First-principles data

formula, case, functional, remark, result
a-Si3N4 slab terminated by NH2 (4.3 nm⁻²) and NH (4.3 nm⁻²), "reaction Ru(acac)2(CO)2 → Ru(acac)2(CO)* + CO (Ru(acac)2(CO)2 = bis(acetylacetonato)dicarbonylruthenium), at a gas pressure of 10 Pa, in a 2.33 nm² simulation cell", transition-state theory on rev-vdW-DF2//r2SCAN+rVV10, this method missed its lab check on sticking probabilities; its edge-sharing tetrahedra may be unusually reactive; one patch of a glass that a learned potential made; the saddle may be that of another motion; the slab has a lower form; with estimated vibrations, decadic logarithm of the rate coefficient in s⁻¹ for reaction out of the adsorbed state at 250 °C -8.3
(001)-oriented monoclinic HfO2 with an aminated surface of 3.8 NH2 bridges and 3.8 OH bridges per nm², "reaction N-H* + MoCl5 → N-MoCl4* + HCl, at a gas pressure of 10 Pa, in a 1.06 nm² simulation cell", transition-state theory on HSE06-D3(BJ)//r2SCAN+rVV10, r2SCAN+rVV10 missed its lab check on sticking probabilities; other bonds change too; the adsorbed molecule has a nearly broken bond; the slab has a lower form; with estimated vibrations, decadic logarithm of the rate coefficient in s⁻¹ for reaction out of the adsorbed state at 250 °C 5.4
clean (111) surface of copper, "reaction HfCp2Me2 → C12H15Hf* + H* (by C-H scission; HfCp2Me2 = bis(cyclopentadienyl)dimethylhafnium), at a gas pressure of 10 Pa, in a 0.88 nm² simulation cell", transition-state theory on optB88-vdW//r2SCAN+rVV10, r2SCAN+rVV10 missed its lab check on sticking probabilities, "decadic logarithm of the rate coefficient in s⁻¹ for reaction out of the adsorbed state at 250 °C 1.2; lg(k_rev/s⁻¹), T = 250 °C 5.3; lg of the reactive collision probability at the surface at 250 °C -8.5"
"methylated amorphous SiO2 (a model of SiOCH), with 2.8 Si-CH3 and 1.4 OH per nm²", "reaction O-H* + CCTBA → O-Co2(CO)6(C6H10·H)* (CCTBA = dicobalt hexacarbonyl tert-butylacetylene), 1.45 nm² cell, gas at 10 Pa", transition-state theory on optB88-vdW//r2SCAN+rVV10, r2SCAN+rVV10 missed its lab check on sticking probabilities; a lower path may exist; one patch of a glass that a learned potential made; the slab may have a lower form; with estimated vibrations, decadic logarithm of the rate coefficient in s⁻¹ for reaction out of the adsorbed state at 250 °C -7.1
clean (0001) surface of ruthenium, "reaction [C5H7O2]* + Ru(dmbd)(CO)3 → [C5H7O2]Ru(dmbd)(CO)2* + CO (Ru(dmbd)(CO)3 = tricarbonyl(2,3-dimethylbutadiene)ruthenium) at a full inhibitor layer of acetylacetone (enol) (bound by Hacac → C5H7O2* + ½ H2; 2.5 per nm²), less one molecule per cell,, at a gas pressure of 10 Pa, in a 1.57 nm² simulation cell", transition-state theory on optB88-vdW//r2SCAN+rVV10, "not checked against measurements; from a constrained structure, not a true saddle; the products lie above the transition state; the top may be a constrained point on the way into the layer; with estimated vibrations", decadic logarithm of the rate coefficient in s⁻¹ for reaction out of the adsorbed state at 250 °C 7.0
clean TiN(100) surface, "reaction TiI4 → TiI3* + I* at a full inhibitor layer of aniline (bound by aniline → C6H6N* + ½ H2; 4.5 per nm²), at a gas pressure of 10 Pa, in a 1.78 nm² simulation cell", transition-state theory on optB88-vdW//r2SCAN+rVV10, not checked against measurements; an unconfirmed saddle; with estimated vibrations, decadic logarithm of the rate coefficient in s⁻¹ for reaction out of the adsorbed state at 400 °C -3.6
(110) face of silicon in which every outermost atom carries one hydrogen atom, "reaction Si-H* + Hf(MeCp)2Me(OMe) → Si-Hf(MeCp)2Me* + MeOH (Hf(MeCp)2Me(OMe) = methoxo(methyl)bis(methylcyclopentadienyl)hafnium), at a gas pressure of 10 Pa, in a 1.25 nm² simulation cell", transition-state theory on optB88-vdW//r2SCAN+rVV10, r2SCAN+rVV10 missed its lab check on sticking probabilities; a lower path may exist; the saddle may be that of another motion; with estimated vibrations, decadic logarithm of the rate coefficient in s⁻¹ for reaction out of the adsorbed state at 250 °C -10.4
clean (110) surface of tungsten, "reaction HfCl4 → HfCl3* + Cl* at a full inhibitor layer of benzoic acid (bound by PhCOOH → C7H5O2* + ½ H2; 2.0 per nm²), less one molecule per cell,, at a gas pressure of 10 Pa, in a 1.48 nm² simulation cell", transition-state theory on optB88-vdW//r2SCAN+rVV10, not checked against measurements; with estimated vibrations, decadic logarithm of the rate coefficient in s⁻¹ for reaction out of the adsorbed state at 250 °C 8.6